DFT results

Sc2In2YN5 (space group C2/m, no. 12) by DFT-r2SCAN => computed energy band gap 1.8 eV
Zr2MgIn (space group Pmmm, no. 47), in the unit cell of Zr2ZnIn by DFT-HSE06 => computed energy band gap 0.0 eV
ZnTe (space group F-43m), +1.5% shear strain between [110] and [001] by GW (G₀W₀@PBEsol) => computed energy band gap 2.1 eV [experiment: unstrained ZnTe (F-43m): band gap 2.26 eV (298 K)]
K3BP2 (space group C2/c, no. 15) by BEEF-vdW => computed energy band gap 1.6 eV